DFT results

Task: estimate the transition-state theory on r2SCAN+rVV10 result for dimethylbis(methylcyclopentadienyl)hafnium adsorbed on Si(100)-(2×1):H with one H per dimer atom (1.18 nm² cell) (remark: not checked against measurements; crowded by its periodic images).
Answer: activation energy for molecular desorption from the Arrhenius equation at 250 °C 0.47 eV, log10 A (s⁻¹), molecular desorption, 250 °C 17.5, decadic logarithm of the molecular desorption rate constant in s⁻¹ at 150 °C 11.9 and decadic logarithm of the molecular desorption rate constant in s⁻¹ at 250 °C 13.0

Q: What does transition-state theory on ωB97M-V//r2SCAN+rVV10 give for HfCl4 adsorbed on a full inhibitor layer of benzenethiol (bound by PhSH + NH2* → C6H5S* + NH3; 3.4 per nm²), less one molecule per cell, on amorphous Si3N4 with 4.3 NH2 and 4.3 NH per nm² (1.16 nm² cell) (remark: not checked against measurements; one patch of a glass that a learned potential made; the slab has a lower form; with estimated vibrations)?
A: The activation energy for molecular desorption from the Arrhenius equation at 250 °C is 1.48 eV, the decadic logarithm of the molecular desorption rate constant in s⁻¹ at 150 °C is 1.0, the decadic logarithm of the molecular desorption rate constant in s⁻¹ at 250 °C is 4.4 and the decadic logarithm of the molecular desorption rate constant in s⁻¹ at 350 °C is 6.6.

Task: estimate the transition-state theory on optB88-vdW//r2SCAN+rVV10 result for bis(diethylamino)silane adsorbed on a full inhibitor layer of aniline (bound by aniline → C6H6N* + ½ H2; 1.9 per nm²) on bare Ru(0001) (1.57 nm² cell) (remark: not checked against measurements; with estimated vibrations).
Answer: activation energy for molecular desorption from the Arrhenius equation at 250 °C 1.98 eV, decadic logarithm of the molecular desorption rate constant in s⁻¹ at 150 °C -3.1, decadic logarithm of the molecular desorption rate constant in s⁻¹ at 250 °C 1.5 and decadic logarithm of the molecular desorption rate constant in s⁻¹ at 350 °C 4.5

Task: estimate the transition-state theory on ωB97M-V//r2SCAN+rVV10 result for Mo(CO)6 adsorbed on a full inhibitor layer of methanesulfonic acid (bound by MeSO3H + OH* → CH3SO3* + H2O; 3.4 per nm²) on a-SiO₂ with an OH site density of 4.1 sites/nm² (1.45 nm² cell) (remark: not checked against measurements; one patch of a glass that a learned potential made; the slab has a lower form; with estimated vibrations).
Answer: activation energy for molecular desorption from the Arrhenius equation at 250 °C 0.56 eV, decadic logarithm of the molecular desorption rate constant in s⁻¹ at 150 °C 9.7, decadic logarithm of the molecular desorption rate constant in s⁻¹ at 250 °C 11.0 and decadic logarithm of the molecular desorption rate constant in s⁻¹ at 350 °C 11.8

Task: estimate the transition-state theory on HSE06-D3(BJ)//r2SCAN+rVV10 result for (cyclopentadienyl)tris(dimethylamido)hafnium adsorbed on amorphous Si2N2O with 1.7 NH2, 3.4 OH and 3.4 NH per nm² (1.18 nm² cell) (remark: not checked against measurements; one patch of a glass that a learned potential made; the slab has a lower form).
Answer: activation energy for molecular desorption from the Arrhenius equation at 250 °C 0.97 eV, decadic logarithm of the molecular desorption rate constant in s⁻¹ at 150 °C 8.0, decadic logarithm of the molecular desorption rate constant in s⁻¹ at 250 °C 10.2, decadic logarithm of the molecular desorption rate constant in s⁻¹ at 350 °C 11.6 and decadic logarithm of the molecular desorption rate constant in s⁻¹ at 450 °C 12.7

Q: What does transition-state theory on r2SCAN+rVV10 give for tetrakis(dimethylamido)hafnium adsorbed on a full inhibitor layer of butanethiol (bound by BuSH + OH* → C4H9S* + H2O; 4.1 per nm²), less one molecule per cell, on amorphous MoO3 with 4.1 OH per nm² (a model of molybdenum's native oxide) (1.46 nm² cell) (remark: not checked against measurements; one patch of a glass that a learned potential made; with estimated vibrations)?
A: The activation energy for molecular desorption from the Arrhenius equation at 250 °C is 0.87 eV, the log10 A (s⁻¹), molecular desorption, 250 °C is 19.1, the decadic logarithm of the molecular desorption rate constant in s⁻¹ at 150 °C is 8.7, the decadic logarithm of the molecular desorption rate constant in s⁻¹ at 250 °C is 10.7 and the decadic logarithm of the molecular desorption rate constant in s⁻¹ at 350 °C is 12.1.

Q: What does transition-state theory on optB88-vdW//r2SCAN+rVV10 give for bis(ethylcyclopentadienyl)ruthenium adsorbed on a full inhibitor layer of aniline (bound by aniline + OH* → C6H6N* + H2O; 4.2 per nm²) on a-HfO₂ with an OH site density of 6.7 sites/nm² (1.19 nm² cell) (remark: not checked against measurements; one patch of a glass that a learned potential made; with estimated vibrations)?
A: The activation energy for molecular desorption from the Arrhenius equation at 250 °C is 0.89 eV, the decadic logarithm of the molecular desorption rate constant in s⁻¹ at 150 °C is 7.6, the decadic logarithm of the molecular desorption rate constant in s⁻¹ at 250 °C is 9.6 and the decadic logarithm of the molecular desorption rate constant in s⁻¹ at 350 °C is 11.0.

Task: estimate the transition-state theory on rev-vdW-DF2//r2SCAN+rVV10 result for H2O adsorbed on a full inhibitor layer of 3-hexyne (bound by hexyne → C6H9* + ½ H2; 2.7 per nm²) on clean (111) surface of copper (1.48 nm² cell) (remark: r2SCAN+rVV10 missed its lab check on layers' densities and losses).
Answer: activation energy for molecular desorption from the Arrhenius equation at 250 °C 0.20 eV, decadic logarithm of the molecular desorption rate constant in s⁻¹ at 150 °C 12.1, decadic logarithm of the molecular desorption rate constant in s⁻¹ at 250 °C 12.6, decadic logarithm of the molecular desorption rate constant in s⁻¹ at 350 °C 12.9 and decadic logarithm of the molecular desorption rate constant in s⁻¹ at 450 °C 13.1

Task: estimate the transition-state theory on optB88-vdW//r2SCAN+rVV10 result for HfCl4 adsorbed on a full inhibitor layer of (dimethylamino)trimethylsilane (bound by SiMe3(NMe2) → SiC4H12N* + CH3*; 0.9 per nm²) on bare amorphous Al₂O₃ substrate (1.11 nm² cell) (remark: not checked against measurements; one patch of a glass that a learned potential made; with estimated vibrations).
Answer: activation energy for molecular desorption from the Arrhenius equation at 250 °C 2.30 eV, decadic logarithm of the molecular desorption rate constant in s⁻¹ at 150 °C -8.8, decadic logarithm of the molecular desorption rate constant in s⁻¹ at 250 °C -3.5 and decadic logarithm of the molecular desorption rate constant in s⁻¹ at 350 °C 0.0

Task: estimate the transition-state theory on r2SCAN+rVV10 result for WOCl4 adsorbed on a full inhibitor layer of butanethiol (bound by BuSH → C4H9* + S* + ½ H2; 2.7 per nm²) on bare W(110) (1.48 nm² cell) (remark: not checked against measurements; each molecule is taken to wait as the bound ion; the adsorbed precursor is ionized, so this holds only at about one per cell; with estimated vibrations).
Answer: activation energy for molecular desorption from the Arrhenius equation at 400 °C 1.47 eV, log10 A (s⁻¹), molecular desorption, 400 °C 16.7, decadic logarithm of the molecular desorption rate constant in s⁻¹ at 250 °C 2.5, decadic logarithm of the molecular desorption rate constant in s⁻¹ at 400 °C 5.7 and decadic logarithm of the molecular desorption rate constant in s⁻¹ at 550 °C 7.7

Task: estimate the transition-state theory on ωB97M-V//r2SCAN+rVV10 result for MoO2Cl2 adsorbed on a full inhibitor layer of (dimethylamino)trimethylsilane (bound by SiMe3(NMe2) + H* → SiC3H9* + C2H7N; 3.0 per nm²), less one molecule per cell, on hydroxylated monoclinic ZrO2(-111), with 4.5 bridging OH per nm² (1.33 nm² cell) (remark: not checked against measurements; with estimated vibrations).
Answer: activation energy for molecular desorption from the Arrhenius equation at 400 °C 1.87 eV, decadic logarithm of the molecular desorption rate constant in s⁻¹ at 250 °C 0.6, decadic logarithm of the molecular desorption rate constant in s⁻¹ at 400 °C 4.6 and decadic logarithm of the molecular desorption rate constant in s⁻¹ at 550 °C 7.2

Q: What does transition-state theory on r2SCAN+rVV10 give for H2 adsorbed on clean (111) surface of rhodium (0.99 nm² cell) (remark: r2SCAN+rVV10's magnetism here may be an artefact; the adsorbed molecule has a nearly broken bond)?
A: The activation energy for molecular desorption from the Arrhenius equation at 250 °C is 0.60 eV, the log10 A (s⁻¹), molecular desorption, 250 °C is 14.1, the decadic logarithm of the molecular desorption rate constant in s⁻¹ at 150 °C is 7.0, the decadic logarithm of the molecular desorption rate constant in s⁻¹ at 250 °C is 8.4, the decadic logarithm of the molecular desorption rate constant in s⁻¹ at 350 °C is 9.3 and the decadic logarithm of the molecular desorption rate constant in s⁻¹ at 450 °C is 9.9.

Task: estimate the transition-state theory on optB88-vdW//r2SCAN+rVV10 result for MoCl5 adsorbed on a full inhibitor layer of thiophene (bound by thiophene → C4H4S*; 2.6 per nm²), less one molecule per cell, on clean (110) surface of molybdenum (1.54 nm² cell) (remark: not checked against measurements; with estimated vibrations).
Answer: activation energy for molecular desorption from the Arrhenius equation at 400 °C 3.54 eV, decadic logarithm of the molecular desorption rate constant in s⁻¹ at 250 °C -16.1, decadic logarithm of the molecular desorption rate constant in s⁻¹ at 400 °C -8.4 and decadic logarithm of the molecular desorption rate constant in s⁻¹ at 550 °C -3.6

Task: estimate the transition-state theory on r2SCAN+rVV10 result for HfCl4 adsorbed on a full inhibitor layer of acetic acid (bound by AcOH + OH* → C2H3O2* + H2O; 5.7 per nm²), less one molecule per cell, on wurtzite CoO(0001) with 5.7 bridging OH per nm² (a model of native cobalt oxide) (1.40 nm² cell) (remark: not checked against measurements; with estimated vibrations).
Answer: activation energy for molecular desorption from the Arrhenius equation at 250 °C 2.10 eV, log10 A (s⁻¹), molecular desorption, 250 °C 17.9, decadic logarithm of the molecular desorption rate constant in s⁻¹ at 150 °C -7.1, decadic logarithm of the molecular desorption rate constant in s⁻¹ at 250 °C -2.3 and decadic logarithm of the molecular desorption rate constant in s⁻¹ at 350 °C 0.9

Q: What does transition-state theory on HSE06-D3(BJ)//r2SCAN+rVV10 give for bis(ethylcyclopentadienyl)ruthenium adsorbed on a full inhibitor layer of butanethiol (bound by BuSH + OH* → C4H9S* + H2O; 2.7 per nm²) on a-TiO₂ with an OH site density of 4.1 sites/nm² (1.46 nm² cell) (remark: not checked against measurements; one patch of a glass that a learned potential made; with estimated vibrations)?
A: The activation energy for molecular desorption from the Arrhenius equation at 250 °C is 0.82 eV, the decadic logarithm of the molecular desorption rate constant in s⁻¹ at 150 °C is 8.5, the decadic logarithm of the molecular desorption rate constant in s⁻¹ at 250 °C is 10.3 and the decadic logarithm of the molecular desorption rate constant in s⁻¹ at 350 °C is 11.6.

Q: What does transition-state theory on optB88-vdW//r2SCAN+rVV10 give for HfCl4 adsorbed on a full inhibitor layer of aniline (bound by aniline → C6H6N* + H*; 4.5 per nm²), less one molecule per cell, on clean (001) surface of C54-type TiSi₂ (1.57 nm² cell) (remark: not checked against measurements; the slab has a lower form; with estimated vibrations)?
A: The activation energy for molecular desorption from the Arrhenius equation at 250 °C is 0.71 eV, the decadic logarithm of the molecular desorption rate constant in s⁻¹ at 150 °C is 9.1, the decadic logarithm of the molecular desorption rate constant in s⁻¹ at 250 °C is 10.8 and the decadic logarithm of the molecular desorption rate constant in s⁻¹ at 350 °C is 11.9.

Q: What does transition-state theory on r2SCAN+rVV10 give for diethyl disulfide adsorbed on bare TiN(100) slab (1.16 nm² cell) (remark: not checked against measurements)?
A: The activation energy for molecular desorption from the Arrhenius equation at 250 °C is 0.99 eV, the log10 A (s⁻¹), molecular desorption, 250 °C is 17.3, the decadic logarithm of the molecular desorption rate constant in s⁻¹ at 150 °C is 5.4, the decadic logarithm of the molecular desorption rate constant in s⁻¹ at 250 °C is 7.7, the decadic logarithm of the molecular desorption rate constant in s⁻¹ at 350 °C is 9.2 and the decadic logarithm of the molecular desorption rate constant in s⁻¹ at 450 °C is 10.3.

Task: estimate the transition-state theory on r2SCAN+rVV10 result for MoO2Cl2 adsorbed on a full inhibitor layer of bis(dimethylamino)dimethylsilane (bound by SiMe2(NMe2)2 + 2 H* → SiC4H13N* + C2H7N; 2.0 per nm²) on native oxide of tungsten, modeled as amorphous WO₃ with 4.1 OH per nm² (1.46 nm² cell) (remark: not checked against measurements; one patch of a glass that a learned potential made; other bonds change too; with estimated vibrations).
Answer: activation energy for molecular desorption from the Arrhenius equation at 400 °C 0.84 eV, log10 A (s⁻¹), molecular desorption, 400 °C 17.7, decadic logarithm of the molecular desorption rate constant in s⁻¹ at 250 °C 9.6, decadic logarithm of the molecular desorption rate constant in s⁻¹ at 400 °C 11.4 and decadic logarithm of the molecular desorption rate constant in s⁻¹ at 550 °C 12.6